{"formula": "a-In-Ga-O (cation ratio In:Ga = 3:1)", "case": "O atom (bonded to 3 In and 1 Ga at 1.92 to 2.39 Å), defect-free, quenched sample 1", "xc": "r2SCAN", "remark": "such values missed their lab check; a learned potential made the glass", "¹⁷O quadrupole coupling constant (C_Q) [MHz]": 4.30, "quadrupolar asymmetry parameter ηQ": 0.47}
{"formula": "an N vacancy near the interface of SiO2 on the polar faces of GaN", "case": "1.3 Å into the GaN from interface 1, the Ga face, (0001), of GaN against SiO2, at a site bonded to 4 Ga, Fermi level at the VBM of GaN, against N2 molecules", "xc": "r2SCAN", "remark": "one site in one model; not checked against measurements", "formation energy, charge state -2 [eV]": 9.14, "formation energy, charge state -3 [eV]": 12.70}
{"formula": "polar orthorhombic (Pca21) HfO2 with Bi on 6.25% of the cation sites and compensating vacancies on 1.56% of the O sites", "case": "stress-free, one quasi-random Hf30Bi2O63 cell, uniform polarization reversal with the polar and spacer layers swapping roles", "xc": "HSE06 on r2SCAN+rVV10 geometries", "calculated energy gap (at the transition state) [eV]": 3.95}
{"formula": "wurtzite-type AlN with calcium substituted on 12.5% and germanium on 12.5% of the cation sites", "case": "stress-free, one quasi-random Al36Ca6Ge6N48 cell, uniform polarization reversal through the layered hexagonal structure", "xc": "r2SCAN", "remark": "not checked against measurements", "polarization reversal barrier [meV per formula unit]": 281.8, "total energy change on polarization reversal with the dopant configuration frozen [meV per formula unit]": -7.3, "spontaneous polarization Ps (half the switched charge along c) [μC/cm²]": 128.0}
{"formula": "gas-phase reaction CH3N(CH3)CHO → HN(CH3)2 + CO", "xc": "rev-vdW-DF2//PBE0-D3(BJ)", "remark": "not checked against measurements", "enthalpy of reaction at 298 K [kJ/mol]": 105.9}
{"formula": "Al–Cl bond cleavage in adsorbed Al(N(CH3)2)Cl to give adsorbed Al(N(CH3)2) and Cl on Al/Ni-terminated NiAl(110)", "xc": "rev-vdW-DF2", "transition-state Al–Cl bond length for the bond being broken [angstrom]": 3.07, "ν‡ (magnitude of the imaginary frequency, fixed slab) [cm⁻¹]": 45, "net adsorbate charge at the transition state from Bader analysis [e]": 0.18, "zero-point energy correction to the forward activation energy [eV]": -0.04}
{"formula": "aqueous [CdCl3(H2O)3]⁻", "case": "distorted octahedral, singlet", "xc": "B3LYP-D4/C-PCM with no outer waters", "O–H distance for the bond involving the most positive hydrogen atom [angstrom]": 0.971, "ZPE correction [kJ/mol]": 192.2, "coordination number of the Cd center": 6}
{"formula": "amorphous In-Ga-Zn oxide (In:Ga:Zn = 2:1:1)", "case": "In atom (bonded to 5 O; 3.38 Å from the defect) at interstitial H (charge +1; as a hydroxyl; nearest metals In at 2.6 Å, Ga at 2.6 Å, In at 2.6 Å, Ga at 2.6 Å and In at 2.9 Å)", "xc": "HSE06 on r2SCAN geometries", "remark": "such values missed their lab check, which had only other elements; a learned potential made the glass; includes a lasting rearrangement of the glass", "C_Q(¹¹⁵In) [MHz]": 210}